First-principles data

Calculations on SnZrO₄ in #7 with DFT (PBEsol) (remark: without LO-TO splitting) yield a top optical phonon of 738 cm⁻¹. Calculations on SnCd₂SiAs₄ in #121 with hybrid DFT (HSE06) (remark: without LO-TO splitting) yield a top optical phonon of 399 cm⁻¹. Calculations on Ta₂SrBa₃O₉ in #164 (biaxially strained by -1% in the (0001) plane) with DFT (PBEsol) (remark: without LO-TO splitting) yield a top optical phonon of 833 cm⁻¹. With rVV10, we obtain for GeScSbSe in P3m1 (remark: without LO-TO splitting) a top optical phonon of 276 cm⁻¹. Calculations on tantalum diphosphide in #12 with PET-OMAD-S (machine-learned potential) (remark: without LO-TO splitting) yield a top optical phonon of 420 cm⁻¹. With HSE06+D3(BJ), we obtain for ZrMo2O8 in C2/m (remark: without LO-TO splitting) a top optical phonon of 1044 cm⁻¹. With DFT (PBEsol), we obtain for In₄Cu₃ in #166 (remark: without LO-TO splitting) a top optical phonon of 155 cm⁻¹. With DFT (PBEsol), we obtain for Hf2Mn3Fe in R-3m (-1% uniaxial strain along [0001]) (remark: without LO-TO splitting) a top optical phonon of 345 cm⁻¹. Calculations on In2TeSe in Cm (+3% uniaxial strain along [010]) with rVV10 (remark: doubtful: it relaxed to a cell whose proportions differ from the given one's by over 8%; without LO-TO splitting) yield a top optical phonon of 184 cm⁻¹. Calculations on In₂LiNaTe₄ in #82 (under +1.5% shear between [001] and [100]) with DFT (PBEsol) (remark: without LO-TO splitting) yield a top optical phonon of 276 cm⁻¹. Calculations on Ga₃In₃P₄Sb₂ in #156 (under +3% shear between [112̄0] and [11̄00]) with DFT (r2SCAN) (remark: without LO-TO splitting) yield a top optical phonon of 361 cm⁻¹. Calculations on In₂Te in #164 with PET-OMAD-S (machine-learned potential) (remark: without LO-TO splitting) yield a top optical phonon of 115 cm⁻¹. Calculations on Zn₅Se₄Te in #119 (+2% equibiaxial strain in (100), other strain components zero) with hybrid DFT (HSE06) (remark: without LO-TO splitting) yield a top optical phonon of 226 cm⁻¹. With PET-MAD-S 1.6 (machine-learned potential), we obtain for Au2SnSSe2 in Cmc21 (remark: doubtful: it relaxed to a cell whose proportions differ from the given one's by over 8%; without LO-TO splitting) a top optical phonon of 343 cm⁻¹. Calculations on LaSrAsS in #160 with vdW-DF-cx (remark: without LO-TO splitting) yield a top optical phonon of 213 cm⁻¹. With hybrid DFT (HSE06), we obtain for ReFePd in P3m1 (on the lattice of ReFeNi) (remark: doubtful: a control may not isolate what it is meant to, or may not be quite as described; without LO-TO splitting) a top optical phonon of 319 cm⁻¹. With DFT (r2SCAN), we obtain for Zn₄CdSTe₄ in #82 (with the lattice vectors of MgZn₄STe₄) (remark: without LO-TO splitting) a top optical phonon of 281 cm⁻¹. Calculations on Y4GaN5 in C2/m with PET-OMat-S (machine-learned potential) (remark: without LO-TO splitting) yield a top optical phonon of 546 cm⁻¹. Calculations on L12 SnNi₃ in #221 (+1.6% [001] uniaxial strain) with PET-OMAD-S (machine-learned potential) (remark: without LO-TO splitting) yield a top optical phonon of 257 cm⁻¹. With DFT (r2SCAN), we obtain for tantalum monocarbide in #63 (remark: without LO-TO splitting) a top optical phonon of 604 cm⁻¹. With SevenNet-0 (machine-learned potential), we obtain for Zn₂Sr₃Ba in #99 (+2% [001] uniaxial strain) (remark: without LO-TO splitting) a top optical phonon of 106 cm⁻¹. With PET-MAD-S 1.6 (machine-learned potential), we obtain for CdSnSSe in P-6m2 (on the lattice of CdPbSSe) (remark: without LO-TO splitting) a top optical phonon of 218 cm⁻¹. Calculations on Al₂NP in #31 with DFT (PBEsol) (remark: without LO-TO splitting) yield a top optical phonon of 620 cm⁻¹. With rVV10, we obtain for Hf3SSe4Te in P3m1 (remark: without LO-TO splitting) a top optical phonon of 281 cm⁻¹. Calculations on La₂Mg₃Ba in #123 (-4.5% [110] uniaxial strain) with PET-OMAD-S (machine-learned potential) (remark: without LO-TO splitting) yield a top optical phonon of 197 cm⁻¹. With DFT (PBEsol), we obtain for Cu₂NiTa in #123 (remark: without LO-TO splitting) a top optical phonon of 262 cm⁻¹. With hybrid DFT (HSE06), we obtain for Mn₂SiSe₄ in #65 (remark: without LO-TO splitting) a top optical phonon of 393 cm⁻¹. With hybrid DFT (HSE06), we obtain for digallium pentatelluride in #87 (+2.25% [100] uniaxial strain) (remark: without LO-TO splitting) a top optical phonon of 237 cm⁻¹. With SevenNet-0 (machine-learned potential), we obtain for Ru₂VSi in #225 (at a pressure of 10 GPa) (remark: not the ground state; without LO-TO splitting) a top optical phonon of 265 cm⁻¹. Calculations on Sc2AlGa in Fm-3m with PET-OMat-S (machine-learned potential) (remark: without LO-TO splitting) yield a top optical phonon of 275 cm⁻¹. Calculations on Ag₂SrGeS₄ in #23 with hybrid DFT (HSE06) (remark: without LO-TO splitting) yield a top optical phonon of 398 cm⁻¹. With hybrid DFT (HSE06), we obtain for Ca2Co4B4ON in Cmmm (remark: without LO-TO splitting) a top optical phonon of 1149 cm⁻¹.